W2C (ditungsten carbide) (space group P-31m), substitutional Sc impurity at the W site
functional: r²SCAN
q_Bader(Sc): 1.55 e
Sc site moment, m(Sc): 0 Bohr magnetons
V_rel: 3.0 Å³
minimum Sc-C distance: 2.16 Å